| Compound | System | Functional | Remark | Binding energy Eb of the gallium 2p3/2 level with respect to the vacuum level of the surface without adsorbates (calibrated to one measured line) [eV] |
|---|---|---|---|---|
| bare GaN(10-10) | surface Ga atom (bonded to 3 N, and to F of the adsorbate; 0.1 Å below the adsorbate-free surface's top heavy atom) beside intact adsorbed MoF6, coverage 1.01 per nm² | PBEsol ΔSCF on r2SCAN+rVV10 geometries | its lab check passed, but had no case like this; its calibration, in a metal, may not carry over | 1121.91 |
| bare (010) face of beta-Ga₂O₃ | surface Ga atom (bonded to 5 O; 1.7 Å below the adsorbate-free surface's top heavy atom) beside reacted B2H6 (split into B2H5 (on O) and H (on Ga)), coverage 0.73 × 10¹⁴ cm⁻² | r2SCAN ΔSCF on r2SCAN+rVV10 geometries | its lab check passed, but had no case like this; the surface is metastable, as it has a lower form; its calibration, in a metal, may not carry over; other products may be lower | 1123.16 |